FeCo₄Ni₈(100) surface [#12], 3.9 Å thick film / r²SCAN / magnetic moment per atom 1.32 μ_B/atom
BaEr₂NiO₅ [#71] / HSE06 / magnetic moment per atom 0.89 μ_B/atom
MnAu6Cd2 [C2/m] / HSE06 (remark: not the ground state) / magnetic moment per atom 0.51 μ_B/atom
MnNi₃Ga₂(10-10) surface [#164], 14.0 Å thick film / HSE06 / magnetic moment per atom 0.83 μ_B/atom